## single Ta atom on freestanding 1H-MoS2 monolayer with an S divacancy formed by removing the top and bottom S atoms of one column
RPBE on r2SCAN+rVV10 geometries results
remark: not checked against measurements
out-of-plane migration barrier through the layer from the landing site: 3.81 eV

## F-terminated amorphous SiO2 (4.1 F nm⁻²), (dimethylamino)trimethylsilane adsorbed, supercell area 1.45 nm², p_gas = 10 Pa
transition-state theory on r2SCAN+rVV10 results
remark: not checked against measurements; one patch of a glass that a learned potential made; the slab has a lower form
base-10 logarithm of the equilibrium fractional coverage of the intact adsorbate at 250 °C, without reactions: -8.4